[DFT (r2SCAN)] CaYRhGe₂ in C2/m: principal EFG component V_zz at the Rh site = 5.30 ×10²¹ V/m², asymmetry parameter of the electric field gradient at Rh = 0.35
[DFT (r2SCAN)] Mg₈AgAu₂ in C2/m: principal EFG component V_zz at the Ag site = 2.62 ×10²¹ V/m², asymmetry parameter of the electric field gradient at Ag = 0.43
[DFT (r2SCAN)] Hf₅Ir₆Zn in Immm: principal EFG component V_zz at the Zn site = 0.86 ×10²¹ V/m², asymmetry parameter of the electric field gradient at Zn = 0.06, abs(C_Q) for Zn = 2.55 MHz, highest Zn NQR frequency = 0.765 MHz
[DFT (r2SCAN)] TlEuW₂O₈ in C2/c: principal EFG component V_zz at the Tl site = -2.30 ×10²¹ V/m², asymmetry parameter of the electric field gradient at Tl = 0.72, principal EFG component V_zz at the W site = 29.6 ×10²¹ V/m², asymmetry parameter of the electric field gradient at W = 0.87
[r²SCAN+rVV10] Ca₃SbP in Pmmn: principal EFG component V_zz at the Sb site = -9.72 ×10²¹ V/m², asymmetry parameter of the electric field gradient at Sb = 0.18, abs(C_Q) for Sb = 128 MHz, highest Sb NQR frequency = 38.0 MHz, principal EFG component V_zz at the P site = -1.15 ×10²¹ V/m², asymmetry parameter of the electric field gradient at P = 0.99
[DFT (r2SCAN)] CaAl₂S₄ (calcium thioaluminate) in Pnma: principal EFG component V_zz at the Ca site = -1.67 ×10²¹ V/m², asymmetry parameter of the electric field gradient at Ca = 0.45, abs(C_Q) for Ca = 1.65 MHz, highest Ca NQR frequency = 0.346 MHz
[DFT (r2SCAN)] Cu₂AuAsSe₄ in I-42m: principal EFG component V_zz at the Cu site = -1.54 ×10²¹ V/m², asymmetry parameter of the electric field gradient at Cu = 0.00, abs(C_Q) for Cu = 8.20 MHz, highest Cu NQR frequency = 4.10 MHz, principal EFG component V_zz at the As site = 0.37 ×10²¹ V/m², asymmetry parameter of the electric field gradient at As = 0.00
[r²SCAN+U] NaSrVF₆ in P312: principal EFG component V_zz at the Na site = 0.63 ×10²¹ V/m², asymmetry parameter of the electric field gradient at Na = 0.00, abs(C_Q) for Na = 1.59 MHz, highest Na NQR frequency = 0.797 MHz, principal EFG component V_zz at the Sr site = -1.17 ×10²¹ V/m², asymmetry parameter of the electric field gradient at Sr = 0.00
[DFT (r2SCAN)] Li₄FeH₆ in R-3c: principal EFG component V_zz at the Fe site = 1.19 ×10²¹ V/m², asymmetry parameter of the electric field gradient at Fe = 0.00, principal EFG component V_zz at the H site = 0.85 ×10²¹ V/m², asymmetry parameter of the electric field gradient at H = 0.14, abs(C_Q) for H = 0.059 MHz, highest H NQR frequency = 0.046 MHz
[DFT (r2SCAN)] Ce₂N₂Se in P-3m1: principal EFG component V_zz at the Se site = 3.99 ×10²¹ V/m², asymmetry parameter of the electric field gradient at Se = 0.00
[DFT (r2SCAN)] Ag₂Sc₂NpS₆ in C2/m: principal EFG component V_zz at the Ag site = -9.65 ×10²¹ V/m², asymmetry parameter of the electric field gradient at Ag = 0.51, principal EFG component V_zz at the Sc site = 1.02 ×10²¹ V/m², asymmetry parameter of the electric field gradient at Sc = 0.34, abs(C_Q) for Sc = 5.41 MHz, highest Sc NQR frequency = 1.15 MHz
[DFT (r2SCAN)] Y₂Rh₂Au in P4/mbm: principal EFG component V_zz at the Y site = -7.11 ×10²¹ V/m², asymmetry parameter of the electric field gradient at Y = 0.50, principal EFG component V_zz at the Rh site = 11.4 ×10²¹ V/m², asymmetry parameter of the electric field gradient at Rh = 0.42
[DFT (r2SCAN)] LaNi2RuB in P4/mmm: principal EFG component V_zz at the La site = 1.77 ×10²¹ V/m², asymmetry parameter of the electric field gradient at La = 0.00, abs(C_Q) for La = 8.81 MHz, highest La NQR frequency = 1.89 MHz, principal EFG component V_zz at the Ni site = 0.97 ×10²¹ V/m², asymmetry parameter of the electric field gradient at Ni = 0.28
[DFT (r2SCAN)] LaEuGa₃O₇ in Cmm2: principal EFG component V_zz at the La site = -20.2 ×10²¹ V/m², asymmetry parameter of the electric field gradient at La = 0.03, abs(C_Q) for La = 100 MHz, highest La NQR frequency = 21.5 MHz, principal EFG component V_zz at the Eu site = -17.8 ×10²¹ V/m², asymmetry parameter of the electric field gradient at Eu = 0.24
[DFT (r2SCAN)] ordered CsCd₀.₅Zn₀.₅F₃ in Fm-3m: principal EFG component V_zz at the Cs site = 0.00 ×10²¹ V/m², principal EFG component V_zz at the Cd site = 0.00 ×10²¹ V/m², principal EFG component V_zz at the Zn site = 0.00 ×10²¹ V/m², principal EFG component V_zz at the F site = 10.0 ×10²¹ V/m², asymmetry parameter of the electric field gradient at F = 0.00
[r²SCAN+U+rVV10] Tl₃V₂Br₉ in P6₃/mmc: principal EFG component V_zz at the V site = 7.09 ×10²¹ V/m², asymmetry parameter of the electric field gradient at V = 0.00, abs(C_Q) for V = 8.91 MHz, highest V NQR frequency = 1.91 MHz